{"formula": "In2SnPb", "sg": "I-4m2", "case": "uniaxial [010] strain of +1%", "xc": "PET-OMAD-S (machine-learned potential)", "remark": "doubtful: it relaxed to a cell whose proportions differ from the given one's by over 8%", "average volume per atom [Å³/atom]": 27.1}
{"formula": "YInCu", "sg": "I4mm", "xc": "DFT (r2SCAN)", "average volume per atom [Å³/atom]": 21.0}
{"formula": "Ti2TaSn", "sg": "Cmcm", "xc": "MS0", "average volume per atom [Å³/atom]": 17.7}
{"formula": "CsNaZnS2", "sg": "I-4m2", "xc": "LDA+U", "average volume per atom [Å³/atom]": 23.6}